Simulation summary

Compound & Symmetry & Case & Functional & Remark & Result & experiment \\
\hline
4H-silicon carbide & - & phosphorus-on-silicon substitution, 2a site at (0, 0, 0) & r2SCAN with HSE06 band edges & further charges may be stable & (0/1+) level relative to the valence band maximum 3.09 eV & SiC (4H, P63mc): defect level below the conduction band 54 meV (for P, donor) \\
monoclinic ordered CuInTe$_{0.5}$S$_{1.5}$ & C2 & nitrogen-on-sulfur substitution, 2b position, fractional coordinates 0, 0.2, 0.5 & DD-RSH-CAM & - & acceptor ionization energy (1−/0) 0.94 eV; (1−/0) level's depth below the conduction band minimum 0.40 eV & - \\
zinc-blende gallium arsenide & F-43m & chlorine-on-arsenic substitution & HSE & - & (0/2+) level relative to the valence band maximum 1.13 eV; (0/2+) level's depth below the conduction band minimum 0.22 eV & - \\
chalcopyrite CuBSe$_2$ & - & cobalt-on-copper substitution & HSE & - & (0/1+) level relative to the valence band maximum 0.54 eV; donor ionization energy (0/1+) 1.86 eV & - \\